DFT results

The initial uptake of tetrakis(dimethylamido)zirconium after the inhibitor acetic acid (100 Pa; a layer with a one-molecule gap in each cell wherever it stays) on clean (110) surface of tungsten in comparison with amorphous SiO2 bearing 4.1 OH per square nanometer (at 10 Pa precursor) was studied in transition-state theory on rev-vdW-DF2//r2SCAN+rVV10 (no better than guessing on published processes) (remark: this method missed its lab check on sticking probabilities; first steps on ideal surfaces, not a film's selectivity; one patch of a glass that a learned potential made; the slab has a lower form; this approach missed its lab check on selectivity; uptake on SiO2 is rough; uptake on W(110) is rough), where its log10 of the uptake selectivity for W(110) over SiO2 (ratio of rates) at 150 °C equals -29.3.